Within vdW-DF-C09, Ba2PdLi (R3m) is found to have a ΔH_f of -0.28 eV per atom.